Computed values

VWMo [Amm2] by r2SCAN -> electronic density of states N(E_F) with SO coupling 0.42 per eV per atom
CrAu₅ [Amm2] by r2SCAN -> electronic density of states N(E_F) with SO coupling 0.30 per eV per atom
Ti₄Nb₃Bi [P4/mmm] by r2SCAN -> electronic density of states N(E_F) with SO coupling 0.74 per eV per atom
SrAgAu₂Al [I-4m2] by r2SCAN -> electronic density of states N(E_F) with SO coupling 0.33 per eV per atom